Computed values

Q: What does HSE06-D3(BJ)//r2SCAN+rVV10 give for the reaction O-GaEt2* → O-GaHEt* + CH2=CH2 (β-hydride elimination; following O-H* + GaEt3 → O-GaEt2* + C2H6; the grafted Ga is bonded to one O and one OH of the surface) on hydroxylated α-cristobalite SiO2(101) with 4.9 single silanols per nm² (1.63 nm² slab cell) (remark: not checked against measurements)?
A: The forward activation energy is 2.09 eV and the reverse activation energy from the adsorbed products is 0.70 eV.

Q: What does r2SCAN+rVV10 give for the reaction RuEt(CO)2* + H2 → RuH(CO)2* + C2H6 (with further changes of bonds) on Si(100)-(2×1), with one H on each dimer atom, carrying the product of Si-H* + RuCpEt(CO)2 → Si-RuEt(CO)2* + CpH (lateral cell area: 1.18 nm²) (remark: not checked against measurements; a lower path may exist; includes a rearrangement of the surface)?
A: The barrier height measured from the adsorbed state is 0.74 eV.

Task: estimate the optB88-vdW//r2SCAN+rVV10 result for the reaction O-H* + MoCp2H2 → O-MoH2(C5H5)* + CpH (with that O pulled off the surface; MoCp2H2 = bis(cyclopentadienyl)dihydridomolybdenum) on Cu2O(100) with 5.6 bridging OH per nm² (a model of copper's native oxide) (1.43 nm² cell) (remark: r2SCAN+rVV10 missed its lab check on barriers).
Answer: barrier height measured from the adsorbed state 1.85 eV and transition-state level, with the zero of energy at the separated reactants 0.78 eV

Q: What does optB88-vdW//r2SCAN+rVV10 give for the reaction SiMe3Cl → C3H8ClSi* + H* (by C-H scission; SiMe3Cl = chlorotrimethylsilane) on bare Mo(110) (1.12 nm² cell) (remark: r2SCAN+rVV10 missed its lab check on barriers)?
A: The barrier height measured from the adsorbed state is 0.68 eV and the transition-state level, with the zero of energy at the separated reactants is -0.08 eV.

Task: estimate the rev-vdW-DF2//r2SCAN+rVV10 result for the reaction NH3(g) → NH2* + H* (dissociative adsorption) at the two atoms of one dimer (bare Ge and bare Ge) on otherwise H-saturated Ge(001)(2×1) (2.56 nm² slab cell) (remark: r2SCAN+rVV10 missed its lab check on barriers).
Answer: ΔE‡ (from the adsorbed state) 1.27 eV, ΔE‡ measured from the infinitely separated reactants 0.29 eV and Ea,rev 1.06 eV

Task: estimate the rev-vdW-DF2//r2SCAN+rVV10 result for the reaction O-H* + Ru(EtCp)(NC4H4) → O-Ru(EtCp)* + pyrrole (Ru(EtCp)(NC4H4) = (ethylcyclopentadienyl)(pyrrolyl)ruthenium) on amorphous Ta2O5 with 4.7 OH per nm² (1.27 nm² cell) (remark: r2SCAN+rVV10 missed its lab check on barriers; a lower path may exist; one patch of a glass that a learned potential made; the slab has a lower form).
Answer: barrier height measured from the adsorbed state 1.14 eV and transition-state level, with the zero of energy at the separated reactants -0.63 eV

Q: What does RPBE//r2SCAN+rVV10 give for the reaction Hf(NMe2)4 → Hf(NMe2)3* + NMe2* (dissociative adsorption) on clean AlN(10-10) (0.93 nm² slab cell) (remark: r2SCAN+rVV10 missed its lab check on barriers; a barrierless path may exist; a higher saddle may lie on the way; a lower path may exist; crowded by its periodic images; the saddle covers only a later part of the step)?
A: The ΔE‡ (from the start of the path) is 0.12 eV, the ΔE‡ measured from the infinitely separated reactants is -1.64 eV and the Ea,rev is 0.17 eV.

Q: What does ωB97M-V//r2SCAN+rVV10 give for the reaction O-H* + MoO2Cl2 → O-MoOCl2(OH)* on a-HfO2 slab with 6.7 surface OH per nm² (lateral cell area: 1.19 nm²) (remark: r2SCAN+rVV10 missed its lab check on barriers; a higher saddle may lie on the way; one patch of a glass that a learned potential made)?
A: The barrier height measured from the adsorbed state is 0.56 eV and the transition-state level, with the zero of energy at the separated reactants is -1.31 eV.

Task: estimate the rev-vdW-DF2//r2SCAN+rVV10 result for the reaction O-H* + O-InMe2* → (O)2InMe* + CH4 (later ligand exchange; following O-H* + InMe3 → O-InMe2* + CH4; the grafted In is bonded to one O and one OH of the surface) on bixbyite-structure In2O3(111) surface hydroxylated with 3.4 bridge-bonded OH per nm² (1.78 nm² slab cell) (remark: r2SCAN+rVV10 missed its lab check on barriers; a lower path may exist).
Answer: forward activation energy 1.32 eV and reverse reaction barrier measured from an intermediate 0.94 eV

Task: estimate the rev-vdW-DF2//r2SCAN+rVV10 result for the etch step *AlH + *H → AlH2(g) (the Al is an adatom, and takes H from the terrace) on Al(111) with 3.6 H/nm² on the terrace (lateral cell area of 1.10 nm²) (remark: not checked against measurements).
Answer: ΔE‡ relative to the initial state 0.14 eV and reverse activation energy from the adsorbed products 0.68 eV

Q: What does optB88-vdW//r2SCAN+rVV10 give for the reaction O-H* + Ru(C6H6)(chd) → O-Ru(chd)(C6H6·H)* (Ru(C6H6)(chd) = (benzene)(1,3-cyclohexadiene)ruthenium) on amorphous WO3 with 4.1 OH per nm² (a model of tungsten's native oxide) (1.46 nm² cell) (remark: r2SCAN+rVV10 missed its lab check on barriers; a lower path may exist; one patch of a glass that a learned potential made)?
A: The barrier height measured from the adsorbed state is 1.04 eV and the transition-state level, with the zero of energy at the separated reactants is -0.11 eV.

Q: What does RPBE//r2SCAN+rVV10 give for the reaction ZnEt2 → ZnEt* + Et* (dissociative adsorption) on bare TiN(100) (1.16 nm² cell) (remark: r2SCAN+rVV10 missed its lab check on barriers)?
A: The ΔE‡ (from the adsorbed state) is 1.10 eV, the ΔE‡ measured from the infinitely separated reactants is 1.44 eV, the Ea,rev is 0.31 eV and the energetic span of the reaction path (largest rise from any state to a later one) is 1.44 eV.